First-principles data

Within DFT-r2SCAN, a Ne_i center in L12 Ni3Ge (remark: with the framework broken) is found to have a binding energy of a single interstitial Ne atom of -8.04 eV.
Interstitial Ne in CdZn3Te4 in P-43m was studied in r2SCAN+rVV10, where its binding energy of a single interstitial Ne atom equals -0.70 eV, its partial atomic volume of a single added Ne atom equals 9.4 Å³ and its change in the cell's net magnetic moment due to a single neon interstitial equals 0.00 Bohr magnetons.
Within DFT-r2SCAN, a Ne_i center in intermetallic MnNi4 in No. 87 (remark: with the framework broken) is found to have a binding energy of a single interstitial Ne atom of -7.22 eV.
A Ne_i center in intermetallic CoAl5 in No. 140 was studied in DFT-r2SCAN, where its binding energy of a single interstitial Ne atom equals -3.72 eV, its partial atomic volume of a single added Ne atom equals 14.5 Å³ and its change in the cell's net magnetic moment due to a single neon interstitial equals 0.00 Bohr magnetons.
Within DFT-r2SCAN, interstitial Ne in BaMg8Al4 in I4/mmm is found to have a binding energy of a single interstitial Ne atom of -1.98 eV, a partial atomic volume of a single added Ne atom of 17.6 Å³ and a change in the cell's net magnetic moment due to a single neon interstitial of 0.00 Bohr magnetons.